First-principles data

CuMgBeAlS₄ (space group Pc) by r2SCANh -> calculated minimum direct band gap 4.10 eV, mass per unit volume 2.86 g cm⁻³, energy relative to competing phases 28 meV per atom
TlIn₃As₂P₂ (space group Cmm2) by HSE06 -> calculated minimum direct band gap 0.29 eV, calculated electronic band gap Eg with SOC included 0.21 eV